Computed values

GGA-PBEsol run on ZrTiN2 in P2/m, No. 10 finished: density of states within about 0.4 eV of the Fermi level = 0.373 states/eV per atom
r²SCAN run on LiC in Immm, No. 71, (100) slab, 9.1 Å thick layer finished: ionization energy = 6.24 eV
GGA-PBE run on AgCuS (silver copper sulfide) in Pnma, No. 62, point defect Mn_Cu, 25% Mn doping finished: lattice constant a = 8.955 Å, lattice constant b = 3.961 Å, lattice constant c = 6.711 Å, mean distance from the doped site to its 3 nearest neighbours = 2.323 Å, change in volume per atom = 6.362 %
DFT-LDA run on CsPbBrCl2 perovskite in P4/mmm, No. 123 (remark: doubtful) finished: mean electronic relative permittivity = 4.099, long-wavelength refractive index (mean over directions) = 2.025
DFT-LDA run on Zn2PBr in R3m, No. 160, atomically thin sheet, 2-layer (remark: doubtful) finished: work function = 4.33 eV
GGA-PBEsol run on HgZnSeTe in R3m, No. 160, (11-20) slab, 6.5 Å thick layer finished: surface energy = 0.28 J/m2
GGA-PBEsol run on Ta3Nb2C5 in C2/m, No. 12, neutral point defect Ta_Nb, supercell size: 30 atoms, reference: pure elements finished: formation energy = -0.04 eV
r²SCAN run on C in Fd-3m, (111) surface, 16.4 Å film, hydrogen-capped finished: ionization energy = 3.46 eV
r²SCAN run on GeBi2Te4 in R-3m, No. 166 (remark: doubtful: it includes the strain energy of another functional's geometry) finished: formation energy = -0.19 eV/atom; vs observed: formation enthalpy -114 kJ/mol, or -0.169 eV/atom
GLLB-SC run on W2SSe3 in P2/m, No. 10 finished: hole mass (harmonic mean over directions) = 0.826 m_e
GGA-PBEsol run on In2GaP2Sb in P3m1, No. 156, (11-20) slab, 8.5 Å thick layer finished: ionization energy = 4.81 eV
rev-vdW-DF2 run on O1-cobalt dioxide, atomically thin sheet, 1-layer-thick film finished: net magnetic moment = 0.33 μB/atom